transition-state theory on rev-vdW-DF2//r2SCAN+rVV10 predicts that bis(ethylcyclopentadienyl)ruthenium adsorbed on a full inhibitor layer of pivalic acid (bound by tBuCOOH + NH2* → C5H9O2* + NH3; 3.4 per nm²) on amorphous Si3N4 with surface densities of 4.3 NH2 and 4.3 NH per nm² (slab cell with a surface area of 1.16 nm²) (remark: not checked against measurements; one patch of a glass that a learned potential made; the slab has a lower form; with estimated vibrations) has a common logarithm of k_des in s⁻¹ for the molecularly adsorbed species leaving intact at 150 °C of 12.7.
r2SCAN on r2SCAN+rVV10 geometries gives an O atom (in C3H7O2Si; bonded to C and Si) of the adsorbed product of the step O-SiMe2(NMe2)* + HCOOH → O-SiMe2(O2CH)* + HNMe2 (earlier: SiMe2(NMe2)2 binds at O-H and loses NMe2 as HNMe2) on hydroxylated α-cristobalite SiO2(101) (single silanols, 4.9 OH/nm²) (adsorbed at an areal density of 0.61/nm²) (remark: the product may have lower forms) a net Bader charge of the oxygen atom in the ground state of -1.38 e, a Q_Bader of O (final state, incl. core-hole charge) of -0.78 e and a ΔN_Bader of the adsorbate (core-hole state minus ground state, overestimates charge transfer) of 0.09.